Computed values

According to DFT-r2SCAN, Cu₂InBSe₄ in Aem2 has a median of the energy distribution of optical transitions of 3.587 eV and a ΔE vs. I4̄ order of 32.13 meV/atom.
At the SCAN+rVV10 level, MgAl2SnO6 in P-3m1 (at 1.5 GPa) shows a median of the energy distribution of optical transitions of 10.44 eV.
According to DFT-r2SCAN, aluminium tetraoxycarbide in Cmc2₁ (under +6.75% shear between [010] and [100]) has a median of the energy distribution of optical transitions of 9.740 eV, a total energy per atom referenced to zero strain of 11.65 meV/atom and a shearing stress of 4.486 GPa.
According to DFT-PBEsol, Sr₂Ca₂Bi₂Se in I4/mmm (at a pressure of 1 GPa) has a median of the energy distribution of optical transitions of 2.529 eV.
According to LAK, La₂PbTiO₆ in R3 has a median of the energy distribution of optical transitions of 6.750 eV.
According to rev-vdW-DF2, discandium trisulfide in R3̄m has a median of the energy distribution of optical transitions of 4.237 eV.
At the HSE06+BSE level, CsICl₆ in R3̄ shows a median of the energy distribution of optical transitions of 7.248 eV.
According to DFT-r2SCAN, Sn3PbO8 in Pm (remark: doubtful: two programs disagree under PBEsol) has a median of the energy distribution of optical transitions of 7.843 eV.
At the HLE17 level, Sr₂BiSbO₆ in R3̄ shows a median of the energy distribution of optical transitions of 7.304 eV.
At the DFT-r2SCAN level, Mg4ZnHgAs4 in P3m1 (-4.5% uniaxial strain along [0001]) shows a median of the energy distribution of optical transitions of 3.594 eV, a total energy per atom referenced to zero strain of 13.24 meV/atom and a uniaxial tensile stress (negative in compression) of -4.482 GPa.
At the DFT-PBEsol level, Mg2SiO4 in P-3m1 (-2.25% uniaxial strain along [1-100]) shows a median of the energy distribution of optical transitions of 11.87 eV, a total energy per atom referenced to zero strain of 2.630 meV/atom and a uniaxial tensile stress (negative in compression) of -3.463 GPa.
According to TASK, ZnGeO3 in Pnma has a median of the energy distribution of optical transitions of 11.95 eV.
According to DFT-r2SCAN, AuGaSe₂ in P4₂/m has a median of the energy distribution of optical transitions of 5.814 eV.
According to SCAN, YSeH in P-6m2 has a median of the energy distribution of optical transitions of 5.510 eV.
According to DFT-r2SCAN, MgTe in P42/mnm (+1% uniaxial strain along [100]) has a median of the energy distribution of optical transitions of 5.646 eV, a total energy per atom referenced to zero strain of -0.009 meV/atom and a uniaxial tensile stress (negative in compression) of 0.098 GPa.
At the DFT-r2SCAN level, B₈N₂AsP₃Sb₂ in C2 shows a median of the energy distribution of optical transitions of 5.642 eV.
At the r2SCAN+D3(BJ) level, elemental nitrogen in C222₁ (at a pressure of 0.5 GPa) shows a median of the energy distribution of optical transitions of 11.89 eV.
At the rev-vdW-DF2 level, SNF in P4̄2₁c (at a pressure of 3 GPa) shows a median of the energy distribution of optical transitions of 7.680 eV.
At the DFT-PBEsol level, BaCaNH in P6₃mc shows a median of the energy distribution of optical transitions of 4.260 eV.
According to DFT-PBEsol, Sc2In2As3F3 in C2 has a median of the energy distribution of optical transitions of 2.171 eV.
At the DFT-PBEsol level, ordered Hf₂Zr₀.₅Ti₀.₅N₂O₃ in Cm (at a pressure of 6 GPa) shows a median of the energy distribution of optical transitions of 6.619 eV.
At the DFT-PBEsol level, NaAu₃ZrSe₂S₂ in Cmm2 (at the lattice parameters of NaAg₃ZrSe₂S₂) shows a median of the energy distribution of optical transitions of 3.177 eV.
According to rev-vdW-DF2, β-gallium monoselenide (-0.5% uniaxial strain parallel to [0001]) has a median of the energy distribution of optical transitions of 4.308 eV, a total energy per atom referenced to zero strain of 0.127 meV/atom and a uniaxial tensile stress (negative in compression) of -0.168 GPa.
At the r2SCAN+rVV10 level, HfPtS₃Te in P3m1 (+1.5% uniaxial strain parallel to [0001]) shows a median of the energy distribution of optical transitions of 3.122 eV, a total energy per atom referenced to zero strain of 0.360 meV/atom and a uniaxial tensile stress (negative in compression) of 0.413 GPa.
At the HSE06+BSE level, PbCd₃S₄ in Pm shows a median of the energy distribution of optical transitions of 4.760 eV.
At the DFT-r2SCAN level, pyrite-type GeN₂ (-1% uniaxial strain parallel to [111]) shows a median of the energy distribution of optical transitions of 8.829 eV, a total energy per atom referenced to zero strain of 1.735 meV/atom and a uniaxial tensile stress (negative in compression) of -6.342 GPa.
According to DFT-r2SCAN, O3-NaScO₂ (under +6.75% shear between [0001] and [11̄00]) has a median of the energy distribution of optical transitions of 8.750 eV, a total energy per atom referenced to zero strain of 10.03 meV/atom and a shearing stress of 4.252 GPa.
At the OFR2 level, SrN6 in P21/m shows a median of the energy distribution of optical transitions of 5.616 eV.
At the rev-vdW-DF2 level, Bi4Ge3O12 in I4/mmm (+3% uniaxial strain along [110]) shows a median of the energy distribution of optical transitions of 6.078 eV, a total energy per atom referenced to zero strain of 6.662 meV/atom and a uniaxial tensile stress (negative in compression) of 5.886 GPa.
According to DFT-PBEsol, BaZrSnO₅ in C2/c has a median of the energy distribution of optical transitions of 7.854 eV.
At the HSE06+BSE level, KAgC₂ in P4₂/mmc shows a median of the energy distribution of optical transitions of 4.756 eV.
According to DFT-r2SCAN, Ca3In2O6 in I4/mmm (at 3 GPa) has a median of the energy distribution of optical transitions of 7.983 eV.